First-principles data

rhombohedral ordered Hg$_{0.8}$Zn$_{0.2}$Se$_{0.4}$Te$_{0.6}$ in R3m / Stillinger-Weber (force field) / lowest optical-branch frequency at the BZ center (negative for an imaginary mode) 23.91 cm-1
rhombohedral ordered ZnGa$_{1.5}$Al$_{0.5}$O$_4$ in R$\bar{3}$m, ε$_{biax}$ = +1.5% in the (0001) plane / r²SCAN / lowest optical-branch frequency at the BZ center (negative for an imaginary mode) 137.5 cm-1 / mean electronic dielectric constant ε$_∞$ 3.724 / orientationally averaged refractive index in the long-wavelength limit 1.930 / optical birefringence (extraordinary minus ordinary) -0.038